First-principles data

crystal & symmetry & case & theory & remark & adsorption energy ΔE$_{ads}$ of H$_2$S dissociated into neighboring fragments, calculated with r2SCAN [eV] \\
\hline
Sr$_2$Pt$_3$CuSi$_4$(103) slab & P$\bar{4}$m2 & - & r2SCAN & on the CuSi side of (103), S next to Pt and Sr, H to Si & -1.51 \\
TiN(100) slab & - & - & r2SCAN & on (100), S next to Ti, H to N & -0.51 \\
Sc$_4$PdZn$_3$(104) slab & P4/mmm & - & r2SCAN & on (104), S next to Sc, H to Sc and Zn & -2.50 \\
BaPd2Zn2 & Fddd & (111) surface & r2SCAN & on (111), S next to Ba and Pd, H to Pd & -1.67 \\
Pt2GaSi2 & P63/mmc & (10-10) surface & r2SCAN & on (10−10), next to Si & -1.59 \\
Ta$_2$Ni$_3$Ru$_3$(112) slab & Pmmm & - & r2SCAN & on (112), S next to Ru and Ta, H to Ni, Ru and Ta & -4.11 \\
half-Heusler CePdBi(100) slab & - & - & r2SCAN & on (100), next to Ce and Pd & -0.95 \\
Dy2PdGe & P21/m & (100) surface & r2SCAN & on (100), S next to Dy, H to Dy and Pd & -2.45 \\
A15 V$_3$Pd(100) slab & - & - & r2SCAN & on the V2Pd side of (100), S next to Pd and V, H to V & -3.03 \\